r²SCAN+rVV10 predicts that In2Eu3P4 (space group Pnnm, orthorhombic) has a local spin moment on Eu of 6.80 μB.